DFT results

With MS2, we obtain for CaBiSe<sub>2</sub>F (space group P4/nmm, #129) a conduction-band effective mass of 0.14 m₀.
With r2SCAN, we obtain for Cd2K2STeSe (space group Cm, no. 8) (+1.5% biaxial strain in the (001) plane, other dimensions held) a conduction-band effective mass of 0.23 m₀.
Calculations on Cs<sub>3</sub>Na<sub>6</sub>SbAs<sub>2</sub>O<sub>12</sub> (space group I222, #23) with PBEsol yield a conduction-band effective mass of 0.49 m₀.
With PBEsol, we obtain for Cs<sub>3</sub>SO<sub>4</sub>Cl (space group P-43m, #215) a conduction-band effective mass of 0.47 m₀.
Calculations on Ag<sub>2</sub>ZnGa<sub>2</sub>S<sub>5</sub> (space group Cm, #8) (-1% biaxial strain in the (001) plane) with r2SCAN yield a conduction-band effective mass of 0.18 m₀.
With LDA, we obtain for C22H10Cl4N2 (space group P-1) a conduction-band effective mass of 2.69 m₀.
With r2SCAN, we obtain for Sc<sub>5</sub>AgSe<sub>8</sub> (space group I-4, #82) a conduction-band effective mass of 1.06 m₀.
Calculations on B<sub>2</sub>Al<sub>5</sub>P<sub>7</sub> (space group R3m, #160) (at 4 GPa) with r2SCAN yield a conduction-band effective mass of 0.39 m₀.
With r2SCAN, we obtain for Fr<sub>3</sub>YLu<sub>2</sub>S<sub>6</sub> (space group C2/m, #12) (remark: doubtful) a conduction-band effective mass of 0.44 m₀.
Calculations on C<sub>2</sub>H<sub>6</sub>Cl<sub>5</sub>TaS (space group Cmc2<sub>1</sub>, #36) with rVV10 (remark: doubtful) yield a conduction-band effective mass of 4.40 m₀.
Calculations on BNT (space group R3, #146) with LDA (remark: doubtful) yield a conduction-band effective mass of 0.83 m₀.
With HSE06+D3(BJ), we obtain for C<sub>6</sub>H<sub>5</sub>I<sub>2</sub>N (space group P2<sub>1</sub>2<sub>1</sub>2<sub>1</sub>, #19) (+1% biaxial strain in the (010) plane) (remark: doubtful) a conduction-band effective mass of 2.05 m₀.
With r2SCAN+rVV10, we obtain for SnGeSTe (space group Pm, #6) a conduction-band effective mass of 0.30 m₀.
Calculations on In3VO7 (space group R3m) with HSE06 yield a conduction-band effective mass of 0.68 m₀.
With rSCAN, we obtain for CaZrIrAl (space group F-43m, #216) (remark: doubtful) a conduction-band effective mass of 0.30 m₀.
With LDA, we obtain for calcium metavanadate (space group C2/m, #12) (remark: doubtful) a conduction-band effective mass of 2.03 m₀.
Calculations on PbZn<sub>4</sub>Se<sub>5</sub> (space group I-4m2, #119) with PBEsol yield a conduction-band effective mass of 0.40 m₀.
With AK13, we obtain for Hf<sub>2</sub>FePtSb<sub>2</sub> (space group I-42d, #122) (remark: doubtful) a conduction-band effective mass of 2.90 m₀.
Calculations on Mg<sub>2</sub>Cu<sub>4</sub>SiGeS<sub>6</sub>Se<sub>2</sub> (space group Cm, #8) (at 15 GPa) with PBEsol yield a conduction-band effective mass of 0.40 m₀.
With PBEsol, we obtain for TlVF<sub>8</sub> (space group Amm2, #38) (+2% uniaxial strain along [001]) a conduction-band effective mass of 0.50 m₀.
Calculations on CaZrPb2O6 (space group P4mm) with r2SCAN yield a conduction-band effective mass of 0.29 m₀.
With r2SCAN+D3(BJ), we obtain for ScAs<sub>3</sub>Se<sub>4</sub>Te<sub>2</sub> (space group Cm, #8) a conduction-band effective mass of 0.28 m₀.
With rVV10, we obtain for Cd4AtI7 (space group Cm) (remark: doubtful) a conduction-band effective mass of 0.41 m₀.
With vdW-DF, we obtain for Cs<sub>2</sub>NiTe<sub>2</sub> (space group C2/m, #12) a conduction-band effective mass of 0.81 m₀.